MnRuGe in P6₃/mmc | SevenNet-l3i5 (machine-learned potential) | lowest optical phonon at the zone centre (negative if imaginary): -69.09 cm⁻¹